First-principles data

| formula | space group | case | theory | remark | result |
|---|---|---|---|---|---|
| tetragonal Ir3 Ti5 | P4/mmm | cobalt-on-iridium substitution (site 2 of 2), on 1 of 12 sublattice sites | DFT-PBEsol | - | density of states within about 0.4 eV of the Fermi energy 0.728 states/eV per atom; spin polarisation near the Fermi level 3.18 %; cell spin magnetic moment 1.294 Bohr magnetons; maximum site-projected spin moment 1.085 Bohr magnetons |
| NaCl-type NpTe(110) slab | - | thickness t = 8.6 Å | HSE12s | doubtful | magnetic moment per atom 2.30 μ_B/atom |
| cubic Bi3 Ga4 Sb1 | P-43m | - | DFT-PBEsol | - | cell volume per atom 30.9 A^3/atom |
| Ti4MoCo3 | P4/mmm | Zr substituting for Ti (next to 4 Co, 4 Mo and 6 Ti), 1 in 16 | DFT-HSE06 | - | energy of substitution 0.65 eV |
| rhombohedral Cl6 Lu1 Na3 | R-3 | neutral native chlorine interstitial, supercell of 30 atoms | vdW-DF-C09 | - | cell spin magnetic moment 1 Bohr magnetons; maximum site-projected spin moment 0.434 Bohr magnetons |
| tetragonal ordered SrPd2P1.5Sb0.5 | P-4m2 | neutral native antimony interstitial, supercell of 30 atoms | DFT-PBEsol | - | density of states within about 0.4 eV of the Fermi energy 0.346 states/eV per atom |
| tetragonal In8 Sn1(110) slab | I4/mmm | thickness t = 13.6 Å | DFT-r2SCAN | - | surface energy per unit area 0.38 J m-2 |
| monoclinic Ag1 F4 Rh1 | P21/c | neutral silver antisite on the rhodium site, supercell of 24 atoms | r2SCAN+D3(BJ)-ATM | - | cell spin magnetic moment 1.925 Bohr magnetons; maximum site-projected spin moment 0.425 Bohr magnetons |
| orthorhombic Bi1 Na2 Rb1 | Pmmn | - | DFT-PBEsol | - | formation enthalpy -0.38 eV per atom |
| Li2Cu2TiS4 | I-42m | - | HISS | - | computed bandgap energy 3.09 eV |
| USeO5 | P21/m | sheet, 1 layer | r2SCAN+D3(BJ) | - | VBM depth below vacuum 7.58 eV |
| Ca3Ag8Ga | Cm | neutral Ca vacancy (next to 12 Ag, 3 Ca and 1 Ga), 36-atom cell | DFT (LDA) | - | density of states within about 0.4 eV of the Fermi energy 0.425 states/eV per atom |
| grossite (CaAl4O7) | - | barium-on-calcium substitution, on 1 of 4 sublattice sites | DFT-HSE06 | - | computed largest gap near E_F 5.650 eV; computed ε(lowest unoccupied) − ε(highest occupied) 5.650 eV |
| CuAgCdSiS2Te2 | C2 | - | PET-OMAD-S+D3(BJ) (machine-learned potential) | - | mixing energy relative to Cu2CdSiS2Te2 and Ag2CdSiS2Te2 in the Fmm2 structure -1.424 meV/atom |
| rhombohedral Sb1 Se3 Si1 | R-3 | ultrathin sheet, 2-layer | HSE06+D3 | - | computed smallest valence-to-conduction band gap at the same k-point 1.627 eV; reciprocal of the direction-averaged inverse hole effective mass 0.747 m_0 |
| Pt5 Rh1 | - | (100)-oriented slab, t ≈ 10 Å, outermost Pt atoms replaced with Ni | DFT-HSE06 | - | density of states within about 0.2 eV of the Fermi energy 0.423 states/eV per atom; spin polarisation near the Fermi level -33.93 %; maximum site-projected spin moment 1.391 Bohr magnetons |